Simulation summary

Ga1 N1, Sr dopant on a Ga site, charge state -1, free-carrier scattering neglected, defect concentration 1 × 10²⁰ cm⁻³, directionally averaged
functional: PBEsol (partly with r2SCAN force constants) + T-matrix and Boltzmann transport
remark: the same calculation in r2SCAN missed its lab check on dopants that give free carriers; the defect's scattering is probably a little low; from a small supercell, whose images affect the defect strongly
lattice thermal conductivity reduction at room temperature: 57 %
1/κ_defective − 1/κ_pristine at room temperature: 6.0 m K/kW

amorphous HfO2 surface with an OH density of 6.7 nm⁻², (cyclopentadienyl)trimethoxohafnium adsorbed on a full inhibitor layer of bis(dimethylamino)dimethylsilane (bound by SiMe2(NMe2)2 + H* → SiC4H12N* + C2H7N; 1.7 per nm²), in-plane cell area 1.19 nm², pressure of the gas 10 Pa
functional: transition-state theory on optB88-vdW//r2SCAN+rVV10
remark: not checked against measurements; one patch of a glass that a learned potential made; with estimated vibrations
lg θeq for molecular adsorption at 250 °C, with no reactions considered: -5.5

gas-phase reaction Al(OiPr)3 + NH3 → Al(NH2)(OiPr)2 + iPrOH
functional: ωB97M(2)//PBE0-D3(BJ)
remark: not checked against measurements; the saddle lies below the separated products; the reactants first form a complex; the barrier from the reactants' complex may be much higher
HTS − ΣH(separated reactants) at 298 K, one step: -29.1 kJ mol⁻¹

cubic CeO2, Cl interstitial defect
functional: DFT-HSE06
distance between Cl and its nearest neighbor O in the +5 charge state: 1.65 Å
distance between Cl and its nearest neighbor O in the +3 charge state: 1.57 Å
distance between Cl and its nearest neighbor O in the +1 charge state: 1.67 Å
distance between Cl and its nearest neighbor O in the -1 charge state: 2.56 Å

Al (Fm-3m, No. 225), free-standing (111) slab, 1.38 nm thick,, number of atomic layers: 6, T: 300 K, transport axis: [1-21]
functional: DFT-r2SCAN
remark: not checked against measurements
ballistic conductance per unit width for a Fermi level shift of -0.2 eV: 24.0 G₀/nm
ballistic conductance per unit width for a Fermi level shift of -0.1 eV: 25.0 G₀/nm
ballistic conductance per unit width for a Fermi level shift of +0.1 eV: 24.0 G₀/nm
ballistic conductance per unit width for a Fermi level shift of +0.2 eV: 23.0 G₀/nm

gas-phase ion-pair formation e⁻ + TaCl4(SMe) → TaCl3(SMe)⁺ + Cl⁻ + e⁻
functional: ωB97M-V//ωB97X-D3(BJ)
remark: not checked against measurements
Eth (thermochemical, 0 K): 6.96 eV

Al2O3(0001) (α phase, clean surface), F atom (bonded to C; F-C 1.33 Å; one of 3 alike) of intact adsorbed hexafluorobutadiene, adsorbed at a surface density of 0.73 × 10¹⁴ per cm²
functional: HSE06 ΔSCF on r2SCAN+rVV10 geometries
remark: its lab check passed, but had no case like this
F 1s binding energy (referenced to the vacuum level of the adsorbate-free surface, calibrated to one measured line): 692.27 eV

C2H6* → C2H5* + H* on the Al-terminated RuAl(100) surface
functional: optB88-vdW//rev-vdW-DF2
remark: not checked against measurements
reaction energy at infinite separation of the adsorbed species: -0.04 eV

gas-phase reaction Cu(acac)(C2Me2) → Cu(acac) + butyne, C2Me2: 2-butyne, acac: acetylacetonato, butyne: 2-butyne
functional: ωB97M-V//PBE0-D3(BJ)
remark: this method missed its lab check
bond dissociation enthalpy (BDE) at 298 K: 147.5 kJ mol⁻¹
reaction free energy at 298 K and 1 bar: 99 kJ mol⁻¹
reaction free energy at 500 K and 1 bar: 63 kJ mol⁻¹
reaction free energy at 700 K and 1 bar: 28 kJ mol⁻¹

gaseous SCl3, name: sulfur trichloride
functional: binary-encounter-Bethe (BEB) theory on Hartree-Fock orbitals with an ωB97M-V threshold
remark: not checked against measurements
peak position of the electron-impact ionization cross section: 70 eV

C-type Dy2O3, F dopant on an O site
functional: DD-RSH-CAM
remark: a lower state may be missing; this method missed its lab check on levels
zero-phonon line energy E_ZPL for capture of a hole by the defect with charge 0: 5.95 eV
Franck–Condon shift for hole capture at charge 0: 1.27 eV
mean phonon energy ħω for hole capture at q = 0: 48 meV
S (Huang–Rhys, lower bound) for h⁺ capture at q = 0: 26.3
classical barrier for nonradiative hole capture in charge state 0: 4.31 eV
emission peak energy for radiative hole capture in charge state 0: 4.68 eV

ligand exchange [Hf(OH)4(H2O)2] + HCO3⁻ + H⁺ → [Hf(CO3)(OH)2(H2O)3] + H2O in water, ligand, in any protonation state: carbonate
functional: LC-ωPBE-D3(BJ)/SMD//B3LYP-D4 with no outer waters and a literature proton hydration energy
remark: not checked against measurements, and ωB97M-V/SMD's mean absolute error on binding constants is 8.1 log units
log K at 25 °C: 11.6

OH-terminated α-cristobalite SiO2(101) with 4.9 single Si-OH groups per nm², band of the torsion of OH bonded to Si (mixed with the bend of OH bonded to Hf; one mode per cell) at the reacting site after the step Hf-O-H* + SiH3(NiPr2) → Hf-O-SiH3* + HNiPr2 (earlier: HfCl4 binds at O-H and loses Cl as HCl, then H2O replaces the grafted group's Cl with OH, releasing HCl (three times)), computational cell 1.6 nm² in area
functional: rev-vdW-DF2
remark: such values missed their lab check in r2SCAN+rVV10; the product may have lower forms
harmonic frequency: 802 1/cm

reactant complex (RC) of the protolysis MoOCl4(g) + N2H4(g) → MoO(NH2NH)Cl3(g) + HCl(g), singlet state
functional: ωB97X-D3(BJ)
ΔS(298 K, 1 bar) relative to separated reactants: -152.9 J/(mol K)
Hirshfeld partial charge summed over the first reactant's atoms: -0.14 e

a 4-atom Sn cluster on Si(111), with one H on each top Si atom, lowest form found, unreacted with the surface
functional: r2SCAN+rVV10
remark: this method missed its lab check; rests on an intact structure that is metastable against reacting with the surface; the flat form isn't level
island binding energy per atom with respect to well-separated adatoms (> 0 if bound): 1.60 eV
detachment energy of one atom to an isolated adatom: 2.61 eV
cohesive energy per atom of the adsorbed cluster, including its bonding to the surface, vs. free atoms (positive = bound): 2.40 eV
energy required to break up into separate 2- and 2-atom clusters on the surface: 3.28 eV

TiAl3 (I4/mmm), B migration by the interstitial mechanism, in the fastest direction, within the (001) plane
functional: r2SCAN+rVV10 + harmonic transition-state theory on rescaled r2SCAN geometries and vibrations
remark: not checked against measurements
log₁₀[D(100 °C)/(m² s⁻¹)]: -25.9
log₁₀[D(400 °C)/(m² s⁻¹)]: -17.1
log₁₀[D(800 °C)/(m² s⁻¹)]: -13.1
Arrhenius activation energy Ea of diffusion at 400 °C: 1.45 eV
log10 of the diffusion pre-exponential factor D0 (m²/s) at 400 °C: -6.3